ThZrO4 (space group C2/c) (compare: mixture) was studied in PBE against the same mixture, where its energy in PBE above the mixture of its competing phases equals 38 meV per atom.

Within HSE06 hybrid DFT, BaCaLu2O5 (space group Cmcm) is found to have a calculated band gap of 4.75 eV.

LaSbO3 (space group P2_1/c) was studied in r²SCAN+rVV10, where its shear modulus equals 29 GPa and its Young's modulus equals 70 GPa.

Within DFT-LDA, C15 CaNi2 (space group Fd-3m) (compare: unasked) is found to have a volume in LDA of 14.06 Å³ per atom, a formation energy in LDA of -0.238 eV per atom and a largest moment on an atom in LDA of 0.00 μB.

LaPtTe (space group Pnma) was studied in r²SCAN+rVV10, where its volume equals 26.1 Å³ per atom.

Within r²SCAN0, YF3 (space group P63cm) is found to have a magnetic moment of 0.00 μB per atom.

Cs2PbVI6 (space group P2_1/c) was studied in DFT (PBE), where its magnetic moment equals 0.30 μB per atom.

Within vdW-DF-cx, SbAsTeS (space group P2_1/m) is found to have a magnetic moment of 0.00 μB per atom.